DFT results

[r²SCAN] Si_2O≡Si• center near the interface in model 2 of HfO2/SiO2 on Si(001), 0.5 Å into the Si from interface 1, the upper (001) face of Si against SiO2, total charge -1, reaction: Si-H + H in a bond of the channel → bare Si + H2 (remark: one path at one site in one model; the bonds that change differ from those named; an end point may not be fully relaxed; the same calculation in HSE06 missed its lab check): energy of the transition state relative to the neutral dangling bond alone, H2 in the gas and an electron at the conduction edge of Si = 1.09 eV